| Crystal | System | Method | Remark | Result |
|---|---|---|---|---|
| otherwise H-terminated Si(110) | reaction H2S(g) → SH* + H* (dissociative adsorption) at two bonded surface atoms (bare Si and bare Si), surface cell area 1.25 nm² | transition-state theory on RPBE//r2SCAN+rVV10 | r2SCAN+rVV10 missed its lab check on barriers | base-10 logarithm of the per-site rate (s⁻¹, per free site) of barrier crossing from the gas at 1 Torr and 600 °C 2.5; base-10 logarithm of the per-site rate (s⁻¹, per free site) of barrier crossing from the gas at 1 Torr and 800 °C 2.5; base-10 logarithm of the per-site rate (s⁻¹, per free site) of barrier crossing from the gas at 1 Torr and 1000 °C 2.5; log10 of the surface reaction rate constant in s⁻¹, starting from the adsorbed state, at 400 °C 12.2 |
| α-quartz SiO2(0001) with 9.7 geminal silanols per nm² | etch step (*O)Si(OH)3 + HCOOH(g) → *OH + Si(OCHO)(OH)3(g) (HCOOH breaking the last Si-O back bond; once the site has reacted with 1 H2O), 1.44 nm² cell | transition-state theory on ωB97M-V//r2SCAN+rVV10 | r2SCAN+rVV10 missed its lab check on barriers | log10 of the rate per empty site in s⁻¹ for gas-phase reactant at 1 Torr crossing the barrier at 25 °C -25.5; log10 of the rate per empty site in s⁻¹ for gas-phase reactant at 1 Torr crossing the barrier at 250 °C -14.8; log10 of the rate per empty site in s⁻¹ for gas-phase reactant at 1 Torr crossing the barrier at 600 °C -8.9; log10 of the surface reaction rate constant in s⁻¹ at 25 °C, from the adsorbed state -24.7; log10 of the surface reaction rate constant in s⁻¹ at 250 °C, from the adsorbed state -9.4; log10 of the surface reaction rate constant in s⁻¹ at 600 °C, from the adsorbed state -1.2 |